Simulation summary

Calculations on Co16Si15As in P1 with r²SCAN yield a volume of 11 Å³ per atom.